Calculated properties

LAK on r2SCAN geometries run on low-density amorphous InGaZnO₄ (5.24 g/cm³), Zn atom (neighbours O at 1.88 and 1.95 Å; H at 1.75 Å; nearest metal Ga at 2.83 Å; 1.74 Å from the defect) at an O vacancy holding one H (charge 0; as H on metal; the missing O was bonded to 2 In, 1 Ga and 1 Zn; nearest metals Zn at 1.7 Å, Ga at 1.9 Å, In at 2.3 Å, In at 2.6 Å and In at 3.9 Å) (remark: not checked against measurements; a learned potential made the glass; the isotropic part lacks core polarization; this form is never the stable one in HSE06) finished: ⁶⁷Zn isotropic hyperfine parameter A_iso = 100 MHz, ⁶⁷Zn HFC tensor principal value of least magnitude = 90.0 MHz, principal value of A(⁶⁷Zn) with the second-largest magnitude = 91.0 MHz, ⁶⁷Zn hyperfine principal value (largest in magnitude) = 119 MHz